tetragonal EuLi4P3 [#123]
functional: HSE
bulk modulus: 43 GPa

rhombohedral LaMnP2 [#166]
functional: PET-OMat-S (machine-learned potential)
volume: 18.6 Å³ per atom

monoclinic Ge6H22N2O6P2 [#14]
functional: r²SCAN+rVV10
remark: doubtful
hole mass (harmonic mean over directions): 3.653 m_e

monoclinic Ca2SiSe4 [#11], constrained to the Ca2SiS4 lattice
functional: HSE
computed band gap: 2.33 eV

tetragonal Na2HI [#123]
functional: PBEsol+D3
mean electron mass: 0.41 electron masses

tetragonal Nb4FeIr3 [#139]
functional: optB88-vdW
computed band gap: 0.00 eV

hexagonal HfMoN2 [#187], ε_biax = -2.25% in the (10-10) plane
functional: GGA-PBEsol
density of states within about 0.2 eV of the Fermi level: 0.372 states/eV per atom
energy relative to the unstrained cell: 16.78 meV/atom
mean in-plane stress, positive in tension: -10.55 GPa

cubic VCd3 [#221]
functional: LAK
net moment: 0.83 μB per atom

tetragonal RuCuAl3 [#107], [110], [001] shear strain component = +4.5%
functional: r²SCAN
density of states within about 0.2 eV of the Fermi level: 0.231 states/eV per atom
energy relative to the unstrained cell: 9.817 meV/atom
shear stress: 5.181 GPa

orthorhombic Ba4BiI5 [#71]
functional: GGA-PBEsol
mean electron mass: 0.39 electron masses

monoclinic Fe2Co2Cu5Au3 [#8], ε_biax = -1% in the (001) plane
functional: MACE-MPA-0 (machine-learned potential)
energy relative to the unstrained cell: 1.282 meV/atom
mean in-plane stress, positive in tension: -1.565 GPa

orthorhombic B3AlP3As [#25]
functional: GGA-PBEsol
transverse speed of sound in a polycrystal: 4.970 km/s
elastic Debye temperature: 681.2 K